First-principles data

DFT (PBEsol) gives Bi substituting for Sn in YZnSn in P63/mmc (1 in 12) an average DOS within approximately ±0.4 eV of the Fermi level of 0.240 states/eV per atom.
r2SCAN meta-GGA predicts that neutral Va<sub>Co</sub> (site 3 of 5) in FeCo<sub>14</sub>Ge in P4/mmm, No. 123 (32-atom cell) has an average DOS within approximately ±0.4 eV of the Fermi level of 0.789 states/eV per atom, a spin polarization near the Fermi level of -65.06 %, a total spin moment m<sub>s</sub> of the cell of 53.87 μB and a maximum local spin moment of 2.969 μB.
DFT (PBEsol) gives Pd<sub>Ta</sub> in Ta<sub>2</sub>Si in I4/mcm, No. 140 (1 in 16) an average DOS within approximately ±0.4 eV of the Fermi level of 0.565 states/eV per atom.
mBEEF gives Ge<sub>Ga</sub> in Y<sub>2</sub>Ir<sub>3</sub>Ga in R-3m, No. 166 (1 in 4) (remark: doubtful: it includes the strain energy of another functional's geometry) a substitution energy E<sub>sub</sub> of -0.02 eV.
HSE06 hybrid DFT gives Hg3Zn3S4Te2 in Cm an average distance from S to its 4 nearest neighbors of 2.517 Å.
TASK gives a (11-20) film of CaPtAl<sub>2</sub> (about 9 Å thick (on the ordered crystal's own axes)) a WF of 3.63 eV.
HSE06 hybrid DFT gives Cr<sub>2</sub>TiO<sub>4</sub> in C2/c, No. 15 a calculated widest band gap in the vicinity of the Fermi level of 2.950 eV, a calculated gap between the highest occupied and lowest unoccupied levels of 2.950 eV and a maximum local spin moment of 3.169 μB.
DFT-LDA predicts that Li<sub>6</sub>P<sub>2</sub>Te<sub>7</sub>Se in Pm, No. 6 (remark: doubtful: it includes the strain energy of another functional's geometry) has an E<sub>form</sub> of -0.47 eV atom⁻¹.
r²SCAN+rVV10 predicts that the (100) facet of Cu<sub>2</sub>O in Cmcm, No. 63 (11.0 Å film) has a CBM depth below vacuum of 4.37 eV. Measurements on Cu2O (cuprite, Pn-3m) find an electron affinity of 3.1 eV (300 K, approximate value).
DFT (PBEsol) predicts that the (010) surface of MgCd2S3 in Cmc21 (7.1 Å film) has a calculated smallest valence-to-conduction band gap at the same k-point of 2.116 eV.
r2SCAN meta-GGA predicts that a neutral Sb-on-Rh antisite (4-fold site) in La2MnRh3Sb4 in P-4m2 (30-atom cell) has an average DOS within approximately ±0.4 eV of the Fermi level of 0.420 states/eV per atom, a spin polarization near the Fermi level of -13.06 %, a total spin moment m<sub>s</sub> of the cell of 11.72 μB and a maximum local spin moment of 4.120 μB.
HSE06 hybrid DFT gives NiPtTe10 in C2/m (remark: doubtful: it includes the strain energy of another functional's geometry) an E<sub>form</sub> of -0.13 eV atom⁻¹.
mBEEF gives In<sub>Si</sub> in L21 MnFe<sub>2</sub>Si (1 in 8) (remark: doubtful: the run may have ended in a false, metastable or unconverged electronic or spin state) an average DOS within approximately ±0.4 eV of the Fermi level of 1.034 states/eV per atom, a spin polarization near the Fermi level of -26.34 %, a total spin moment m<sub>s</sub> of the cell of 45.75 μB and a maximum local spin moment of 2.629 μB.
HISS predicts that the (10-10) facet of Nb<sub>2</sub>FeGa<sub>3</sub> in P6<sub>3</sub>/mmc, No. 194 (4.4 Å film) (remark: doubtful: it includes the strain energy of another functional's geometry) has a surface formation energy of 1.87 J/m^2.
mTASK gives neutral Bi<sub>i</sub> in Ba<sub>3</sub>Rh<sub>2</sub>BiO<sub>9</sub> in P-3m1, No. 164 (30-atom cell) a total spin moment m<sub>s</sub> of the cell of 2.985 μB and a maximum local spin moment of 0.979 μB.
HSE06 hybrid DFT predicts that Cd<sub>2</sub>Ge<sub>2</sub>P<sub>3</sub>As in C2, No. 5 has a calculated E<sub>g</sub> of 1.45 eV.